Simulation summary

We ran r²SCAN+rVV10 on Nb_4/GaN(10-10) (clean surface) (most stable configuration found, no reaction with the surface) (remark: this method missed its lab check; the flat form isn't level) and found that its energy per atom relative to the bulk metal is 1.51 eV and its energy released per atom on forming the adsorbed cluster from free gas-phase atoms (positive if exothermic) is 5.25 eV.